Simulation summary

corundum (Al2O3), pair made of Ca on the Al site and Zn on the Al site (Ca_Al–Zn_Al), charge -1, spin 1/2, about C1 symmetry, nucleus: Al with 6 O at 1.85 to 1.96 Å, 1.91 Å from the atom with the most spin by PBEsol on HSE06 geometries -> quadrupole coupling eQVzz/h of ²⁷Al 2.87 MHz, net spin on the atom (in its Voronoi cell) 0.002 electrons
wurtzite AlN (P63mc), Ge on Al's site next to Zn on Al's site, charge +1, spin 1/2, about C1 symmetry, nucleus: Al with 4 N at 1.87 to 1.90 Å, 1.9 Å from the atom with the most spin, the lower in isotropic coupling's size of 2 such by HSE06 -> quadrupole coupling eQVzz/h of ²⁷Al 5.05 MHz, field-gradient asymmetry η 0.46, net spin on the atom (in its Voronoi cell) -0.003 electrons, net s spin on the atom (in its PAW sphere) -0.003 electrons, net p spin on the atom (in its PAW sphere) -0.004 electrons, net d spin on the atom (in its PAW sphere) 0.003 electrons